* the aqueous equilibrium [RuOF3(OH)(H2O)] + HF ⇌ [RuOF4(H2O)] + H2O: LC-ωPBE-D3(BJ)/SMD//B3LYP-D4 with no outer waters (remark: not checked against measurements, and ωB97M-V/SMD's mean absolute error on binding constants is 8.1 log units) decadic logarithm of Keq at 25 °C -3.9
* ligand exchange between [SiF(OH)4]⁻ and HF yielding [SiF2(OH)3]⁻ and H2O in aqueous solution: ωB97M-V/C-PCM//B3LYP-D4 with no outer waters (remark: not checked against measurements, and ωB97M-V/SMD's mean absolute error on binding constants is 8.1 log units) decadic logarithm of Keq at 25 °C 11.5